Calculated properties

ordered InAs0.4Sb0.6 in Imm2 by DFT (PBEsol) → θ_D from the mean sound velocity 209.2 K
AlSc2Hf in P4/mmm by DFT (PBEsol) → θ_D from the mean sound velocity 353.5 K
WCuNi2 in I-4m2 by DFT (PBEsol) → θ_D from the mean sound velocity 343.8 K
In2BNP2 in Cm by DFT (PBEsol) → θ_D from the mean sound velocity 409.5 K